Q: What does r2SCAN give for ThPtSi [I4_1md]?
A: The ρ is 11.80 g/cm3, the atomisation energy per atom is 6.69 eV/atom and the DOS at E_F is 0.71 per eV per atom.

Task: estimate the r2SCAN result for Na3La2(BO3)3 [Amm2].
Answer: ρ 4.09 g/cm3, energy above the lowest-energy combination of other phases -2 meV atom⁻¹ and atomisation energy per atom 6.11 eV/atom

Q: What does PBE give for ErRh2Si [R-3m]?
A: The ρ is 10.06 g/cm3, the energy above the lowest-energy combination of other phases is 7 meV atom⁻¹ and the DOS at E_F is 0.49 per eV per atom.

Task: estimate the r2SCAN result for Na2Bi [P6/mmm].
Answer: ρ 5.17 g/cm3, energy above the lowest-energy combination of other phases 61 meV atom⁻¹, atomisation energy per atom 1.89 eV/atom and DOS at E_F 0.23 per eV per atom

Task: estimate the r2SCAN result for Sr2HfGeO6 [I4/m].
Answer: ρ 7.06 g/cm3, energy above the lowest-energy combination of other phases 7 meV atom⁻¹ and atomisation energy per atom 6.17 eV/atom

Task: estimate the r2SCAN result for silver hydrosulfide [P4_1].
Answer: ρ 4.11 g/cm3, energy above the lowest-energy combination of other phases 5 meV atom⁻¹ and atomisation energy per atom 2.86 eV/atom

Task: estimate the r²SCAN+rVV10 result for KAuTe [P6_3/mmc].
Answer: ρ 6.64 g/cm3, atomisation energy per atom 3.14 eV/atom and DOS at E_F 0.019 per eV per atom

Q: What does r2SCAN give for LiBa2NpO6 [Fm-3m]?
A: The ρ is 6.96 g/cm3, the energy above the lowest-energy combination of other phases is -18 meV atom⁻¹ and the atomisation energy per atom is 5.65 eV/atom.